DFT results

formula & space group & method & result \\
\hline
C12H12Br4CuN2 & P-1 & r2SCAN+rVV10 shifted to the HSE06 gap & principal refractive index at 589 nm (44° from b) 1.78; 589 nm refractive index for polarization 32° off the c-axis 1.89; 589 nm refractive index along an indicatrix axis inclined at 38° to a 2.00 \\
RaCeBr4 & C2/c & r2SCAN+U & average Ra Bader charge 1.62 e; average Ce Bader charge 1.48 e; average Br Bader charge -0.78 e \\